Formula, Case, Theory, Remark, Result
C on O's site near the interface of amorphous SiO2 on amorphous InGaZnO4 (model 2), 6.6 Å into the amorphous InGaZnO4 from interface 1, r²SCAN, one site in one model; one charge is only metastable; the glass itself may hold the carrier; includes a wider rearrangement of the stack; the same calculation in HSE06 missed its lab check, transition level above valence band of amorphous InGaZnO4 (+2/+1) 1.70 eV; transition level above valence band of amorphous InGaZnO4 (0/-1) 1.61 eV
N on O's site with added F near the interface of amorphous Al2O3 on amorphous InGaZnO4, 0.2 Å into the amorphous InGaZnO4 from interface 1, HSE, one site in one model; one charge is only metastable; the glass itself may hold the carrier; includes a wider rearrangement of the stack; this method missed its lab check, transition level above valence band of amorphous InGaZnO4 (+1/0) 3.00 eV; transition level above valence band of amorphous InGaZnO4 (+1/-2) 2.67 eV